First-principles data

Ta$_{3}$Pd (Pm$\bar{3}$n), neutral point defect Pd$_\text{Ta}$, 32-site supercell; OFR2; mean density of states in a window of roughly ±0.4 eV centred on E$_{F}$: 0.903 states/eV per atom
Co5Si (P4/mmm), (101) surface, 7.4 Å film; GGA-PBEsol; mean density of states in a window of roughly ±0.2 eV centred on E$_{F}$: 1.046 states/eV per atom; DOS spin polarization near E$_{F}$: -59.98 %; highest spin moment of any atom: 1.892 μB
fcc Co, (111)-oriented surface, 6.0-Å-thick slab; PBEsol+DMFT; largest paramagnetic-state d-shell local moment at long times: 0.913 μB; max. instantaneous d moment: 1.668 μB; mass enhancement m*/m: 2.453
Mg$_{8}$YAg$_{4}$ (C2/m), neutral point defect V$_\text{Mg}$ (14-fold site), 26-atom cell, chemical potentials of the pure elements; r2SCAN meta-GGA; formation energy E$_{f}$: 1.2 eV
In2Ga2BAs5 (I-4m2); HISS; CBM effective mass: 0.08 m0
Tl$_{5}$BiTe$_{4}$ (C2/m), (100)-oriented surface, 9.6-Å-thick slab; DFT-LDA; ionisation energy: 4.1 eV
La$_{2}$CuGa$_{4}$Al$_{3}$ (C222), point defect In$_\text{Al}$ (5-fold site), on 1 of 9 sublattice sites; r²SCAN+SOC; mean density of states in a window of roughly ±0.4 eV centred on E$_{F}$: 0.283 states/eV per atom
Ca$_{2}$Sr$_{6}$NiPd (Amm2); GGA-PBEsol; ΔH$_{f}$: -0.1 eV/atom
YPdGa2Al4 (P4/mmm), neutral Y interstitial, 32-atom cell; r2SCAN meta-GGA; mean density of states in a window of roughly ±0.4 eV centred on E$_{F}$: 0.300 states/eV per atom
Ca$_{4}$IrO$_{6}$ (R$\bar{3}$c), point defect Cd$_\text{Ir}$, on 1 of 4 sublattice sites; r²SCAN+rVV10; total spin moment per cell: 5 μB; highest spin moment of any atom: 0.859 μB
AuSnSb2 (I-42d), neutral O interstitial, 32-atom cell; r2SCAN meta-GGA; largest displacement magnitude among host-lattice atoms: 0.493 angstrom
LuPtSn (P$\bar{6}$2m), (10$\bar{1}$0)-oriented surface, 19.1-Å-thick slab; r2SCAN meta-GGA; nearest-neighbor distance averaged over all atoms: 2.804 angstrom; slab thickness between the outermost nuclei: 17.59 angstrom; minimum distance between any two atoms: 2.695 angstrom
Zr$_{3}$Ni$_{2}$Si$_{4}$ (C2/m), neutral point defect V$_\text{Si}$ (3-fold site), 27-atom cell, chemical potentials of the pure elements; r²SCAN+rVV10; formation energy E$_{f}$: 2.4 eV
Na$_{4}$Al$_{2}$Sc$_{2}$Te$_{5}$Se$_{3}$ (Cm); GGA-PBEsol; mixing energy relative to Na$_{2}$AlScTe$_{4}$ and Na$_{2}$AlScSe$_{4}$ in the P2/m structure: 20.39 meV atom⁻¹
Pd$_{2}$Au$_{6}$Al, film, in (100) orientation,, thickness ≈ 14 Å, indices referred to the ordered cell, Ag substituted for the outermost Au; vdW-DF3-opt2; mean density of states in a window of roughly ±0.2 eV centred on E$_{F}$: 0.329 states/eV per atom
In$_{2}$B$_{2}$PAs$_{3}$ (Cm), (010)-oriented surface, 3.7-Å-thick slab; r2SCAN meta-GGA; surface energy γ: 0.2 J/m²